Computed values

* monoclinic ordered In0.5Ga1.5O3 (space group Cm): PBE a 12.78 Å, b lattice parameter 3.173 Å, c lattice constant 6.002 Å, ρ 5.878 g/cm^3, mean NN distance 1.908 Å, ∠(a, c) of the conventional cell 102.9 degrees
* cubic B4 N1 P3 (space group P-43m): GFN1-xTB (tight binding) orientationally averaged effective hole mass (harmonic average) 0.313 m_e, G_Hill 159.8 GPa, Young's modulus (Voigt–Reuss–Hill average) 376.8 GPa, frequency of the highest optical mode at Γ in the computed cell 831.2 1/cm, energy relative to the composition-weighted average of BN and BP in their F-43m forms 303.8 meV/atom, Poisson's ratio (Hill) 0.179